rock-salt calcium selenide
functional: vdW-DF-cx
E_form: -2.1 eV atom⁻¹
measured: formation enthalpy -364 kJ/mol (cubic)

NiTeSe (space group P2₁3)
functional: DFT (r2SCAN)
calculated density: 7.55 g/cm³
decomposition energy ΔE_d (compound minus competing phases): 76 meV atom⁻¹
cohesive energy: 3.35 eV atom⁻¹
N(E_F): 0.50 per eV per atom
measured: NiTeSe (kitkaite, hexagonal, P-3m1): density 7.19 g/cm³